{"formula": "an O vacancy with added N near the interface of amorphous Al2O3 on amorphous InGaZnO4", "case": "2.5 Å into the amorphous InGaZnO4 from interface 2", "xc": "DFT-HSE06", "remark": "one site in one model", "total spin magnetisation in charge state 0 [μB]": 1, "shortest bond distance from the N atom, to a neighbouring Ga, charge state 0 [Å]": 1.903, "intrinsic atomic orbital (IAO) partial charge of N in charge state 0 [e]": -0.79, "largest atomic Hirshfeld spin population, on N, charge state 0 [μB]": 0.78}
{"formula": "tetragonal (P42/nmc) HfO2 with La on 6.25% of the cation sites, Si on 3.12% of the cation sites and compensating vacancies on 1.56% of the O sites", "case": "stress-free, one quasi-random Hf29La2SiO63 cell", "xc": "r2SCAN+rVV10", "remark": "not checked against measurements; the tetragonal cell is distorted, and is tetragonal only on average", "shortest axis of the pseudocubic unit cell [Å]": 5.082, "intermediate pseudocubic lattice parameter [Å]": 5.108, "long-axis lattice parameter of the pseudocubic cell [Å]": 5.177}